Calculated properties

formula	case	theory	remark	impurity segregation energy with respect to the substitutional position in bulk Mo (negative = attractive) [eV]
sulfur at the Σ5 (210)[001] symmetric tilt grain boundary in bcc molybdenum	one Mo atom replaced by solute per 0.89 nm² of GB, 0.6 Å from the boundary plane	DFT (r2SCAN)	this method missed its lab check; the solute relaxes over 1 Å off that site	-2.65